First-principles data

formula & space group & system & theory & remark & result \\
\hline
K$_{2}$NaH$_{2}$F & Cm, no. 8 & - & r2SCAN+D3(BJ) & - & calculated band gap 3.79 eV \\
RaTe$_{3}$ & P-42$_{1}$m, no. 113 & - & PBEsol & - & formation energy from the elements -0.87 eV per atom \\
Ca$_{3}$CdF$_{8}$ & Pm-3m, no. 221 & - & WC & - & calculated band gap 4.99 eV \\
In2AlAs2Sb & I-4m2 & - & r2SCAN & - & average electron effective mass 0.04 m0 \\
LaPdGe & I41md & - & PET-OMat-S (machine-learned potential) & - & formation energy from the elements -0.94 eV per atom \\
Rb$_{2}$GaScO$_{4}$ & P2/m, no. 10 & - & HSE06 & - & mean atomic volume 13.9 A^3/atom \\
LaNiO$_{2}$ & P4/mmm, no. 123 & biaxially strained by -3% in the (100) plane & WC & - & mean atomic volume 12.3 A^3/atom \\
Nb3WB4 & Cm & - & r2SCAN & - & formation energy from the elements -0.76 eV per atom \\
La$_{2}$AgAuIn$_{2}$Ga$_{4}$ & C2, no. 5 & - & SevenNet-0 (machine-learned potential) & - & bulk modulus B$_{0}$ 70 GPa \\
MgCdZn$_{3}$Se$_{5}$ & R3m, no. 160 & - & r2SCAN & - & static relative permittivity 9.1 \\
Ge$_{7}$S$_{2}$SeTe$_{4}$ & R3m, no. 160 & - & r2SCAN & doubtful: the gap is so narrow that the bands may be inverted & average electron effective mass 0.25 m0 \\
Hg$_{3}$ZnTe$_{4}$ & R3m, no. 160 & - & Stillinger-Weber (force field) & - & wavenumber of the lowest-lying optical phonon at the Brillouin zone centre (negative if imaginary) 25.82 cm^-1 \\
BeZn$_{3}$Te$_{4}$ & P-43m, no. 215 & biaxially strained by -1.5% in the (001) plane & r2SCAN & - & static relative permittivity 9.9 \\
BaBiO$_{2}$Br & I4mm, no. 107 & - & r2SCAN & - & static relative permittivity 19.5 \\
YZrP$_{2}$ & P4/mmm, no. 123 & - & LDA & - & formation energy from the elements -1.57 eV per atom \\
Hf$_{2}$Sb & Fmmm, no. 69 & - & optB88-vdW & - & density of states within about 0.4 eV of the Fermi energy 0.659 states/eV per atom \\